- ScGe(010) deposited on GaAs(110): r2SCAN+rVV10 shortest film–substrate distance 2.62 Å, potential step due to the interface dipole -1.87 eV
- MgB7(011) deposited on MoSe2(0001), lattice match 2: r2SCAN+rVV10 work of separation per unit area 0.685 J/m², shortest film–substrate distance 2.18 Å, potential step due to the interface dipole 0.348 eV